{"formula": "Ce₃GeN", "sg": "Pm3̄m, No. 221", "xc": "PET-OMat-S (machine-learned potential)", "volume [Å³ per atom]": 22.2}